Relaxed structures from a DFT study of HCl adsorbed on Al/Cu-terminated η2-CuAl(001) (axes b < c < a)

They can include metastable forms and reference structures, such as a clean host or a free molecule. Learned potentials proposed many of the starting structures, and made any amorphous part.

A slab (Al60ClCu55H), relaxed in rev-vdW-DF2 with the first 80 atoms held:
117
Lattice="11.861 0 0 -5.7262 10.3872 0 0 0 27.5" pbc="T T F"
Al 3.222 1.439 6
Cu 5.719 1.651 6.026
Al -0.295 3.516 6
Cu 2.202 3.728 6.026
Al 8.048 5.594 6
Cu -1.315 5.806 6.026
Al 4.531 7.671 6
Cu 7.028 7.883 6.026
Al 1.013 9.749 6
Cu 3.511 9.961 6.026
Al 8.217 1.863 6.053
Al 4.699 3.94 6.053
Al 1.182 6.018 6.053
Al -2.335 8.095 6.053
Al 6.008 10.173 6.053
Cu 1.074 1.818 7.314
Cu 9.417 3.895 7.314
Cu 5.9 5.973 7.314
Cu 2.382 8.05 7.314
Cu -1.135 10.128 7.314
Cu 10.333 1.429 7.399
Cu 6.815 3.507 7.399
Cu 3.298 5.584 7.399
Cu -0.219 7.662 7.399
Cu -3.737 9.739 7.399
Al 5.745 1.694 8.638
Al 2.228 3.772 8.638
Al -1.29 5.849 8.638
Al 7.054 7.926 8.638
Al 3.536 10.004 8.638
Al 2.954 0.985 8.86
Al -0.563 3.063 8.86
Al 7.78 5.14 8.86
Al 4.263 7.217 8.86
Al 0.745 9.295 8.86
Al 0.163 0.276 9.083
Al 8.507 2.353 9.083
Al 4.989 4.431 9.083
Al 1.472 6.508 9.083
Al -2.046 8.586 9.083
Cu 7.436 0.541 10.321
Cu 3.919 2.618 10.321
Cu 0.401 4.696 10.321
Cu -3.116 6.773 10.321
Cu 5.227 8.851 10.321
Cu 4.834 0.152 10.406
Cu 1.317 2.229 10.406
Cu -2.201 4.307 10.406
Cu 6.143 6.384 10.406
Cu 2.625 8.462 10.406
Al 9.552 0.107 11.668
Cu 0.189 0.319 11.694
Al 2.686 0.531 11.72
Al 6.035 2.185 11.668
Cu 8.532 2.397 11.694
Al -0.832 2.608 11.72
Al 2.517 4.262 11.668
Cu 5.015 4.474 11.694
Al 7.512 4.686 11.72
Al -1 6.34 11.668
Cu 1.497 6.551 11.694
Al 3.995 6.763 11.72
Al -4.518 8.417 11.668
Cu -2.02 8.629 11.694
Al 0.477 8.841 11.72
Cu 7.404 0.486 12.982
Cu 3.886 2.564 12.982
Cu 0.369 4.641 12.982
Cu -3.148 6.718 12.982
Cu 5.195 8.796 12.982
Cu 4.802 0.097 13.067
Cu 1.284 2.175 13.067
Cu -2.233 4.252 13.067
Cu 6.111 6.33 13.067
Cu 2.593 8.407 13.067
Al 0.214 0.362 14.305
Al 8.557 2.44 14.305
Al 5.04 4.517 14.305
Al 1.523 6.595 14.305
Al -1.995 8.672 14.305
Al 5.787 1.76 14.537
Al 2.265 3.84 14.537
Al -1.252 5.915 14.536
Al 7.087 7.982 14.544
Al 3.575 10.069 14.536
Al 2.992 1.05 14.777
Al -0.53 3.115 14.756
Al 7.818 5.184 14.754
Al 4.283 7.272 14.754
Al 0.775 9.35 14.756
Cu 10.249 1.299 16.073
Cu 6.73 3.377 16.079
Cu 3.226 5.447 16.079
Cu -0.293 7.526 16.073
Cu -3.814 9.609 16.057
Cu 7.702 0.991 16.191
Cu 4.174 3.051 16.192
Cu 0.667 5.147 16.191
Cu -2.865 7.225 16.18
Cu 5.501 9.289 16.18
Al 0.594 1.03 17.087
Al 8.935 3.091 17.118
Al 5.423 5.165 17.14
Al 1.911 7.24 17.118
Al -1.594 9.327 17.087
Cu 3.041 1.132 17.318
Al 5.524 1.319 17.327
Cu -0.47 3.24 17.262
Al 2.006 3.397 17.327
Cu 7.873 5.315 17.262
Al -1.52 5.484 17.315
Cu 4.371 7.383 17.262
Cu 0.855 9.462 17.262
Al 3.328 9.626 17.315
Al 6.844 7.571 17.392
H -3.73 9.75 18.895
Cl -4.252 8.866 19.778

A slab (Al60ClCu55H), relaxed in rev-vdW-DF2 with the first 80 atoms held:
117
Lattice="11.861 0 0 -5.7262 10.3872 0 0 0 27.5" pbc="T T F"
Al 3.222 1.439 6
Cu 5.719 1.651 6.026
Al -0.295 3.516 6
Cu 2.202 3.728 6.026
Al 8.048 5.594 6
Cu -1.315 5.806 6.026
Al 4.531 7.671 6
Cu 7.028 7.883 6.026
Al 1.013 9.749 6
Cu 3.511 9.961 6.026
Al 8.217 1.863 6.053
Al 4.699 3.94 6.053
Al 1.182 6.018 6.053
Al -2.335 8.095 6.053
Al 6.008 10.173 6.053
Cu 1.074 1.818 7.314
Cu 9.417 3.895 7.314
Cu 5.9 5.973 7.314
Cu 2.382 8.05 7.314
Cu -1.135 10.128 7.314
Cu 10.333 1.429 7.399
Cu 6.815 3.507 7.399
Cu 3.298 5.584 7.399
Cu -0.219 7.662 7.399
Cu -3.737 9.739 7.399
Al 5.745 1.694 8.638
Al 2.228 3.772 8.638
Al -1.29 5.849 8.638
Al 7.054 7.926 8.638
Al 3.536 10.004 8.638
Al 2.954 0.985 8.86
Al -0.563 3.063 8.86
Al 7.78 5.14 8.86
Al 4.263 7.217 8.86
Al 0.745 9.295 8.86
Al 0.163 0.276 9.083
Al 8.507 2.353 9.083
Al 4.989 4.431 9.083
Al 1.472 6.508 9.083
Al -2.046 8.586 9.083
Cu 7.436 0.541 10.321
Cu 3.919 2.618 10.321
Cu 0.401 4.696 10.321
Cu -3.116 6.773 10.321
Cu 5.227 8.851 10.321
Cu 4.834 0.152 10.406
Cu 1.317 2.229 10.406
Cu -2.201 4.307 10.406
Cu 6.143 6.384 10.406
Cu 2.625 8.462 10.406
Al 9.552 0.107 11.668
Cu 0.189 0.319 11.694
Al 2.686 0.531 11.72
Al 6.035 2.185 11.668
Cu 8.532 2.397 11.694
Al -0.832 2.608 11.72
Al 2.517 4.262 11.668
Cu 5.015 4.474 11.694
Al 7.512 4.686 11.72
Al -1 6.34 11.668
Cu 1.497 6.551 11.694
Al 3.995 6.763 11.72
Al -4.518 8.417 11.668
Cu -2.02 8.629 11.694
Al 0.477 8.841 11.72
Cu 7.404 0.486 12.982
Cu 3.886 2.564 12.982
Cu 0.369 4.641 12.982
Cu -3.148 6.718 12.982
Cu 5.195 8.796 12.982
Cu 4.802 0.097 13.067
Cu 1.284 2.175 13.067
Cu -2.233 4.252 13.067
Cu 6.111 6.33 13.067
Cu 2.593 8.407 13.067
Al 0.214 0.362 14.305
Al 8.557 2.44 14.305
Al 5.04 4.517 14.305
Al 1.523 6.595 14.305
Al -1.995 8.672 14.305
Al 5.79 1.764 14.523
Al 2.267 3.846 14.522
Al -1.252 5.915 14.53
Al 7.09 7.989 14.542
Al 3.576 10.068 14.53
Al 2.988 1.043 14.779
Al -0.533 3.112 14.755
Al 7.812 5.188 14.753
Al 4.289 7.269 14.753
Al 0.775 9.345 14.755
Cu 10.25 1.29 16.072
Cu 4.171 3.045 16.143
Cu 6.716 3.379 16.078
Cu 3.234 5.436 16.078
Cu -0.302 7.522 16.073
Cu -3.815 9.607 16.084
Cu 7.699 0.978 16.178
Cu 0.657 5.138 16.178
Cu -2.862 7.216 16.182
Cu 5.492 9.287 16.181
Al 0.585 0.993 17.131
Al 8.917 3.071 17.121
Al 1.902 7.215 17.121
Al -1.622 9.302 17.131
Cu 3.056 1.159 17.318
Al 5.52 1.285 17.277
Cu -0.484 3.219 17.26
Al 1.978 3.377 17.276
Al 5.386 5.103 17.278
Cu 7.866 5.295 17.255
Al -1.526 5.462 17.303
Cu 4.358 7.367 17.255
Al 6.812 7.517 17.309
Cu 0.845 9.44 17.26
Al 3.311 9.611 17.304
H 4.206 3.106 18.967
Cl 4.783 4.077 19.719

A slab (Al60ClCu55H), relaxed in rev-vdW-DF2 with the first 80 atoms held:
117
Lattice="11.861 0 0 -5.7262 10.3872 0 0 0 27.5" pbc="T T F"
Al 3.222 1.439 6
Cu 5.719 1.651 6.026
Al -0.295 3.516 6
Cu 2.202 3.728 6.026
Al 8.048 5.594 6
Cu -1.315 5.806 6.026
Al 4.531 7.671 6
Cu 7.028 7.883 6.026
Al 1.013 9.749 6
Cu 3.511 9.961 6.026
Al 8.217 1.863 6.053
Al 4.699 3.94 6.053
Al 1.182 6.018 6.053
Al -2.335 8.095 6.053
Al 6.008 10.173 6.053
Cu 1.074 1.818 7.314
Cu 9.417 3.895 7.314
Cu 5.9 5.973 7.314
Cu 2.382 8.05 7.314
Cu -1.135 10.128 7.314
Cu 10.333 1.429 7.399
Cu 6.815 3.507 7.399
Cu 3.298 5.584 7.399
Cu -0.219 7.662 7.399
Cu -3.737 9.739 7.399
Al 5.745 1.694 8.638
Al 2.228 3.772 8.638
Al -1.29 5.849 8.638
Al 7.054 7.926 8.638
Al 3.536 10.004 8.638
Al 2.954 0.985 8.86
Al -0.563 3.063 8.86
Al 7.78 5.14 8.86
Al 4.263 7.217 8.86
Al 0.745 9.295 8.86
Al 0.163 0.276 9.083
Al 8.507 2.353 9.083
Al 4.989 4.431 9.083
Al 1.472 6.508 9.083
Al -2.046 8.586 9.083
Cu 7.436 0.541 10.321
Cu 3.919 2.618 10.321
Cu 0.401 4.696 10.321
Cu -3.116 6.773 10.321
Cu 5.227 8.851 10.321
Cu 4.834 0.152 10.406
Cu 1.317 2.229 10.406
Cu -2.201 4.307 10.406
Cu 6.143 6.384 10.406
Cu 2.625 8.462 10.406
Al 9.552 0.107 11.668
Cu 0.189 0.319 11.694
Al 2.686 0.531 11.72
Al 6.035 2.185 11.668
Cu 8.532 2.397 11.694
Al -0.832 2.608 11.72
Al 2.517 4.262 11.668
Cu 5.015 4.474 11.694
Al 7.512 4.686 11.72
Al -1 6.34 11.668
Cu 1.497 6.551 11.694
Al 3.995 6.763 11.72
Al -4.518 8.417 11.668
Cu -2.02 8.629 11.694
Al 0.477 8.841 11.72
Cu 7.404 0.486 12.982
Cu 3.886 2.564 12.982
Cu 0.369 4.641 12.982
Cu -3.148 6.718 12.982
Cu 5.195 8.796 12.982
Cu 4.802 0.097 13.067
Cu 1.284 2.175 13.067
Cu -2.233 4.252 13.067
Cu 6.111 6.33 13.067
Cu 2.593 8.407 13.067
Al 0.214 0.362 14.305
Al 8.557 2.44 14.305
Al 5.04 4.517 14.305
Al 1.523 6.595 14.305
Al -1.995 8.672 14.305
Al 5.782 1.763 14.537
Al 2.266 3.837 14.536
Al -1.257 5.905 14.544
Al 7.093 7.992 14.536
Al 3.579 10.069 14.537
Al 2.988 1.038 14.756
Al -0.526 3.107 14.754
Al 7.801 5.194 14.754
Al 4.293 7.272 14.756
Al 0.783 9.359 14.776
Cu 10.248 1.3 16.079
Cu 6.743 3.37 16.079
Cu 3.224 5.448 16.073
Cu -0.296 7.531 16.058
Cu -3.82 9.608 16.073
Cu 7.692 0.974 16.191
Cu 4.185 3.069 16.191
Cu 0.653 5.147 16.18
Cu -2.842 7.212 16.18
Cu 5.494 9.301 16.191
Al 0.591 1.014 17.118
Al 8.94 3.087 17.139
Al 5.428 5.162 17.118
Al 1.924 7.25 17.087
Al -1.615 9.339 17.087
Cu 3.047 1.162 17.262
Al 5.523 1.32 17.327
Cu -0.47 3.238 17.262
Al 1.997 3.407 17.315
Cu 7.889 5.306 17.262
Cu 4.373 7.384 17.262
Al 6.845 7.549 17.315
Cu 0.832 9.442 17.317
Al 3.315 9.629 17.327
Al -1.5 5.494 17.391
H -0.21 7.678 18.894
Cl -0.729 6.797 19.782

A slab (Al60ClCu55H), relaxed in rev-vdW-DF2 with the first 80 atoms held:
117
Lattice="11.861 0 0 -5.7262 10.3872 0 0 0 27.5" pbc="T T F"
Al 3.222 1.439 6
Cu 5.719 1.651 6.026
Al -0.295 3.516 6
Cu 2.202 3.728 6.026
Al 8.048 5.594 6
Cu -1.315 5.806 6.026
Al 4.531 7.671 6
Cu 7.028 7.883 6.026
Al 1.013 9.749 6
Cu 3.511 9.961 6.026
Al 8.217 1.863 6.053
Al 4.699 3.94 6.053
Al 1.182 6.018 6.053
Al -2.335 8.095 6.053
Al 6.008 10.173 6.053
Cu 1.074 1.818 7.314
Cu 9.417 3.895 7.314
Cu 5.9 5.973 7.314
Cu 2.382 8.05 7.314
Cu -1.135 10.128 7.314
Cu 10.333 1.429 7.399
Cu 6.815 3.507 7.399
Cu 3.298 5.584 7.399
Cu -0.219 7.662 7.399
Cu -3.737 9.739 7.399
Al 5.745 1.694 8.638
Al 2.228 3.772 8.638
Al -1.29 5.849 8.638
Al 7.054 7.926 8.638
Al 3.536 10.004 8.638
Al 2.954 0.985 8.86
Al -0.563 3.063 8.86
Al 7.78 5.14 8.86
Al 4.263 7.217 8.86
Al 0.745 9.295 8.86
Al 0.163 0.276 9.083
Al 8.507 2.353 9.083
Al 4.989 4.431 9.083
Al 1.472 6.508 9.083
Al -2.046 8.586 9.083
Cu 7.436 0.541 10.321
Cu 3.919 2.618 10.321
Cu 0.401 4.696 10.321
Cu -3.116 6.773 10.321
Cu 5.227 8.851 10.321
Cu 4.834 0.152 10.406
Cu 1.317 2.229 10.406
Cu -2.201 4.307 10.406
Cu 6.143 6.384 10.406
Cu 2.625 8.462 10.406
Al 9.552 0.107 11.668
Cu 0.189 0.319 11.694
Al 2.686 0.531 11.72
Al 6.035 2.185 11.668
Cu 8.532 2.397 11.694
Al -0.832 2.608 11.72
Al 2.517 4.262 11.668
Cu 5.015 4.474 11.694
Al 7.512 4.686 11.72
Al -1 6.34 11.668
Cu 1.497 6.551 11.694
Al 3.995 6.763 11.72
Al -4.518 8.417 11.668
Cu -2.02 8.629 11.694
Al 0.477 8.841 11.72
Cu 7.404 0.486 12.982
Cu 3.886 2.564 12.982
Cu 0.369 4.641 12.982
Cu -3.148 6.718 12.982
Cu 5.195 8.796 12.982
Cu 4.802 0.097 13.067
Cu 1.284 2.175 13.067
Cu -2.233 4.252 13.067
Cu 6.111 6.33 13.067
Cu 2.593 8.407 13.067
Al 0.214 0.362 14.305
Al 8.557 2.44 14.305
Al 5.04 4.517 14.305
Al 1.523 6.595 14.305
Al -1.995 8.672 14.305
Al 5.782 1.756 14.542
Al 2.268 3.836 14.53
Al -1.244 5.919 14.522
Al 7.093 8.001 14.522
Al 3.574 10.07 14.53
Al 2.98 1.036 14.753
Al -0.534 3.113 14.755
Al 7.815 5.198 14.78
Al 4.293 7.267 14.755
Al 0.777 9.343 14.753
Cu 10.251 1.29 16.073
Cu 6.738 3.375 16.085
Cu 3.215 5.445 16.073
Cu -2.864 7.2 16.141
Cu -0.319 7.535 16.078
Cu -3.8 9.59 16.078
Cu 7.69 0.984 16.182
Cu 4.183 3.055 16.182
Cu 0.665 5.133 16.178
Cu 5.483 9.293 16.178
Al 0.593 0.982 17.121
Al 8.93 3.07 17.131
Al 5.412 5.148 17.131
Al 1.882 7.226 17.121
Cu 3.049 1.135 17.255
Al 5.502 1.283 17.309
Cu -0.464 3.208 17.259
Al 2.003 3.378 17.303
Cu 7.884 5.316 17.321
Al -1.514 5.44 17.276
Cu 4.342 7.374 17.259
Al 6.804 7.533 17.276
Al -1.649 9.257 17.283
Cu 0.83 9.45 17.255
Al 3.3 9.617 17.303
H -2.83 7.255 18.945
Cl -2.254 8.233 19.699
